Calculated properties

Task: estimate the transition-state theory on rev-vdW-DF2//r2SCAN+rVV10 (no better than guessing on published processes) result for the initial uptake of methoxo(methyl)bis(methylcyclopentadienyl)hafnium after the inhibitor butylphosphonic acid (100 Pa; a layer with a one-molecule gap in each cell wherever it stays) on clean Cu(111) vs. amorphous HfO₂ with 6.7 OH/nm² (precursor partial pressure 10 Pa) (remark: this method missed its lab check on sticking probabilities; first steps on ideal surfaces, not a film's selectivity; one patch of a glass that a learned potential made; this approach missed its lab check on selectivity; uptake on Cu(111) may be too low; uptake on HfO2 is rough).
Answer: log10 of the relative uptake rate on Cu(111) versus HfO₂ at 150 °C -24.5, log10 of the relative uptake rate on Cu(111) versus HfO₂ at 250 °C -20.1 and log10 of the relative uptake rate on Cu(111) versus HfO₂ at 350 °C -17.2

Task: estimate the r2SCAN with semicore states result for an O atom (bonded to 3 In and 1 Zn at 2.08 to 2.37 Å) in low-density amorphous InGaZnO₄ (5.24 g/cm³) (quenched sample no. 5, free of defects) (remark: such values missed their lab check; a learned potential made the glass).
Answer: ¹⁷O quadrupole coupling constant (C_Q) 4.01 MHz

Task: estimate the r2SCAN ΔSCF on r2SCAN+rVV10 geometries result for a surface O atom (bonded to 2 H and Zn; donating an H bond to O, donating an H bond to S; 0.6 Å above the adsorbate-free surface's top heavy atom) beside reacted EtSH (split into C2H5S (on Zn) and H (on O)) on hydroxylated wurtzite ZnO(0001) with a bridging OH density of 5.6 × 10¹⁴ cm⁻² (adsorbed at a surface density of 0.92 × 10¹⁴ per cm²) (remark: its lab check passed, but had no case like this; the slab has an unscreened polarization field; the slab's own field lowers the top's lines by roughly 0.2 eV against the substrate's; other products may be lower).
Answer: O 1s core-level binding energy (CLBE, from the surface's pre-adsorption vacuum level, aligned to one measured peak) 535.90 eV, O 1s relative binding energy (substrate line set to zero) 2.62 eV and O 1s XPS shift due to initial-state effects, measured from the substrate's own peak 1.05 eV

Q: What does ωB97X-D3(BJ) give for the protonolysis reaction ZrCl₄(g) + CH₃OH(g) → Zr(CH₃O)Cl₃(g) + HCl(g)?
A: The S(products) − S(reactants) at 298 K and 1 bar is -2.8 J/(mol K) and the ΔZPE_rxn is -10.6 kJ/mol.

Task: estimate the r2SCAN+rVV10//rev-vdW-DF2 result for Co(PF₃)₄(ads) → Co(PF₃)₃(ads) + PF₃(ads) on mixed-terminated (Al/Co) CoAl(110) (remark: this method puts whole depositions too far uphill; the slab's lower magnetic state isn't used).
Answer: ΔE of reaction with adsorbates at infinite separation -1.43 eV

Task: estimate the DFT-HSE06 result for a regular Ga-O bond near the interface of amorphous Al2O3 on β-Ga2O3(-201) (1.8 Å into the β-Ga2O3 from interface 1, total charge 0, reaction: Ga-O + H2 → Ga-H + H-O) (remark: one path at one site in one model; the products have a lower arrangement; not checked against measurements).
Answer: reverse barrier 0.25 eV

Task: estimate the DFT (LDA) result for Ba-doped m-HfO₂ (P21/c), 3.12 cat% Ba, with 1.56% compensating O vacancies (-1% biaxial strain relative to the polar phase's (111) plane, lowest-energy orientation for this phase, one Hf₃₁BaO₆₃ SQS cell) (remark: not checked against measurements).
Answer: total energy difference with respect to the Pca2_1 ferroelectric film 50.1 meV per formula unit

Q: What does DFT-r2SCAN give for Sn_Zr in monoclinic zirconium oxide (charge state 0) (remark: such values missed their lab check)?
A: The ΔEB(O 1s) w.r.t. perfect bulk (initial-state approx., 1 atom, 3.6 Å from defect center) is 0.01 eV.

Q: What does r2SCAN + a Boltzmann size-effect model give for hexagonal Pd₅Ca (#191) ((0001) single crystal, transport along [112̄0], fully diffuse surface scattering (p = 0)) (remark: not checked against measurements; its bulk resistivity comes from a calculation that missed its lab check)?
A: The film resistivity ρ at t = 5 nm, T = 295 K is 27.2 μΩ-cm, the film resistivity ρ at t = 10 nm, T = 295 K is 24.7 μΩ-cm and the film resistivity ρ at t = 20 nm, T = 295 K is 23.3 μΩ-cm.

Task: estimate the binary-encounter-Bethe (BEB) theory on Hartree-Fock orbitals with an ωB97M-V threshold result for gaseous SiF2Br2 (name: dibromodifluorosilane) (remark: not checked against measurements).
Answer: electron-impact ionisation rate coefficient for Maxwellian electrons at kT = 2 eV 1.5e-16 m³/s, electron-impact ionisation rate coefficient for Maxwellian electrons at kT = 3 eV 1.6e-15 m³/s, electron-impact ionisation rate coefficient for Maxwellian electrons at kT = 5 eV 1.2e-14 m³/s and electron-impact ionisation rate coefficient for Maxwellian electrons at kT = 10 eV 6.9e-14 m³/s

Task: estimate the ωB97X-D3(BJ) result for the gas-phase oxidative insertion of Ru(tmm)(CO)₂ into SiH₄ to form RuH(SiH₃)(tmm)(CO)₂ (tmm: trimethylenemethane) (remark: a species has a lower, rearranged form; the bond is only partly broken in the product).
Answer: Hirshfeld charge of the ruthenium atom in the product 0.28 e

Task: estimate the PBEsol on rescaled r2SCAN geometries result for migration of the F interstitial in cubic aluminium (#225) (remark: not checked against measurements).
Answer: migration energy for three-dimensional diffusion excluding zero-point energy 0.52 eV and migration energy Em for three-dimensional diffusion including r2SCAN ZPE 0.52 eV